DFT results

| Crystal | Symmetry | Case | Theory | Mean density of states in a window of roughly ±0.4 eV centred on EF [states/eV per atom] |
|---|---|---|---|---|
| Hf3ZrTi2N6 | P4/mmm | neutral N vacancy (next to 2 Hf and 4 Ti), 48-atom cell | r²SCAN+SOC | 0.377 |